F at a (20-21)[1-210] STGB in hcp Ru, substitutional at Ru site, 4.18 solute atoms/nm²
functional: r²SCAN
remark: the solute changed the boundary's structure
minimum F–Ru separation: 2.22 Å
minimum F–F separation: 2.70 Å
q<sub>Bader</sub>(F solute): -0.72 e
segregation-induced normal expansion of the grain boundary, relative to the undecorated boundary: -0.13 Å